Computed values

| crystal | symmetry | theory | theoretical minimum vertical gap between the valence and conduction bands [eV] |
|---|---|---|---|
| B4 Ga1 Na3 O9 | P21/m | r²SCAN | 5.17 |